Calculations on Hf3MnIr2 in No. 123 with r²SCAN yield a plasma frequency of 5.09 eV, a rms Fermi velocity of 6.58 ×10⁵ m/s, a resistivity times mean free path of 12.7 ×10⁻¹⁶ Ω m², a lowest plasma frequency of 3.27 eV, a highest plasma frequency of 5.79 eV and a resistivity times mean free path along best axis of 10.0 ×10⁻¹⁶ Ω m².
Calculations on YAg3Ga3 in No. 11 with r²SCAN yield a unscreened plasma energy of free electrons of 3.79 eV, a least unscreened plasma energy over polarisations of 2.92 eV, a lowest plasmon of 12.76 eV, a plasmonic quality −ε1/ε2 at 633 nm of 0.20, a sunlight absorbed by an opaque piece of 34 % and a daylight through a 10 nm film of 16 %.
Calculations on La2Fe2Ge2C in No. 12 with r²SCAN yield a bulk modulus of 81 GPa.
With r²SCAN+rVV10, we obtain for CaAgBi2 in No. 129 a mean Bader charge (Ca) of 1.37 e, a mean Bader charge (Ag) of -0.33 e and a mean Bader charge (Bi) of -0.52 e.